First-principles data

* Ag2BrICl2 [P1, #1]: HISS (remark: doubtful: it includes the strain energy of another functional's geometry) ΔE_mix vs. Pm Ag2BrCl3 and Pm Ag2BrI3 -43.04 meV per atom